Computed values

formula & space group & case & method & remark & result \\
\hline
ScAlN2 & - & (11-20) film, about 8 Å thick ({110} on the underlying cubic axes), with In for the outermost Al & LAK & - & E_vac − E_CBM 3.30 eV \\
SnGeSSe & Pm & sheet, 1 layer & DFT (LDA) & doubtful & E_vac − E_CBM 3.92 eV \\
Ta₃NbSi₄C₈ & I-4m2 & - & r2SCAN+rVV10 & - & average DOS within approximately ±0.4 eV of the Fermi level 0.505 states/eV per atom \\
OsSe₂ & Pnnm & (010) surface, 8.9 Å film & PW91 & doubtful: it includes the strain energy of another functional's geometry & surface energy σ 1.15 J m-2 \\
Ba2ZrSi2O8 & P4bm & - & SevenNet-0 (machine-learned potential) & - & elastic stiffness coefficient c11 167.4 GPa; elastic stiffness coefficient c12 74.00 GPa; elastic stiffness coefficient c13 45.13 GPa; elastic stiffness coefficient c33 71.56 GPa; elastic stiffness coefficient c44 -0.03 GPa; maximum zone-centre vibrational frequency of the computational cell 995.7 cm^-1 \\
AgCuI2 & P3m1 & neutral Cu-on-Ag antisite, 36-atom cell & r2SCAN+rVV10 & - & calculated maximum gap around the Fermi energy 1.442 eV; calculated E_LUMO − E_HOMO 1.442 eV \\
scheelite-type YVO4 & I41/a & (001) surface, 11.3 Å film & DFT-PBE & - & E_vac − E_CBM 4.61 eV \\
ScN & I4/mmm & neutral H interstitial, under +1.6% of biaxial strain in the (001) plane, 32-atom cell & WC & - & average DOS within approximately ±0.4 eV of the Fermi level 0.070 states/eV per atom \\
CoAlO₃ & R-3 & (11-20) surface, 9.6 Å film & DFT-PBEsol & - & surface energy σ 2.18 J m-2 \\
Si₃CGe₂ & I-4m2 & (100) surface, 5.4 Å film & DFT-PBE & doubtful: the cell's symmetry or starting geometry may have kept it from a lower structure & E_vac − EF 5.09 eV \\
RuNiAl₂ & P4/mmm & (110) surface, 6.3 Å film & DFT-r2SCAN & - & average DOS within approximately ±0.2 eV of the Fermi level 0.431 states/eV per atom \\
InGaAl₂Se₆ & P1 & - & DFT-PBEsol & doubtful & static dielectric constant ε0 11.1 \\